Computed values

[DFT (r2SCAN)] Cr₂CuS₄ (space group Fd3̄m, cubic), (311) facet: specific surface energy = 0.85 J m⁻²
[DFT (r2SCAN)] SnNbZr (space group I4/mmm, tetragonal): cell volume per atom = 21.2 Å³ per atom